Simulation summary

DFT-r2SCAN gives Al2O3 (R-3c) (corundum phase, relaxed shear deformation on the (11-20) plane in the [1-100] direction) (remark: past the first instability in r2SCAN) a minimum phonon frequency over q-points commensurate with a small supercell at a shear strain of 17.5% (excluding acoustic modes at Γ, imaginary given as negative) of 4.64 THz.

binary-encounter-Bethe (BEB) theory on Hartree-Fock orbitals with an ωB97M-V threshold gives gaseous OtBu (name: tert-butoxyl radical) (remark: not checked against measurements) a Maxwellian-averaged ionization rate coefficient at an electron temperature of 2 eV of 1.1e-16 m³/s, a Maxwellian-averaged ionization rate coefficient at an electron temperature of 3 eV of 1.2e-15 m³/s, a Maxwellian-averaged ionization rate coefficient at an electron temperature of 5 eV of 1e-14 m³/s and a Maxwellian-averaged ionization rate coefficient at an electron temperature of 10 eV of 6.5e-14 m³/s.

HISS predicts that N on O's site in amorphous In-Zn oxide (In:Zn = 1:3) (at an O site originally bonded to Zn at 1.95 Å, Zn at 1.99 Å, Zn at 2.04 Å, In at 2.08 Å) (remark: a learned potential made the glass; not checked against measurements, and a related check on crystals missed; one site in one model; may include the glass's own relaxation) has a charge-state transition level (+1/-1) under the CBM of 0.89 eV and a charge-state transition level (+1/-1) referenced to the VBM of 2.05 eV.

LAK on r²SCAN geometries predicts that an O atom (bonded to 2 Ga and 1 Zn; 3.11 Å from the defect) at an O vacancy holding one H (charge +1; as H on metal; the missing O was bonded to 2 In and 2 Zn; nearest metals Zn at 1.8 Å, Zn at 1.8 Å, In at 2.6 Å, In at 2.7 Å and Ga at 2.8 Å) in amorphous InGaZnO4 quenched at 270 K/ps (remark: such values missed their lab check; a learned potential made the glass) has a ¹⁷O quadrupolar coupling constant C_Q of 4.14 MHz.